Calculated properties

Formula  Space group  Method  Result
triclinic Cu₂NaTeCl₈  No. 2  r2SCAN+U+rVV10  other spins edge below the valence band top 0.36 eV; other spins edge above the conduction band bottom 2.00 eV
hexagonal ZnFeMg₁₄  No. 187  r2SCAN meta-GGA  states at the Fermi level 0.46 per eV per atom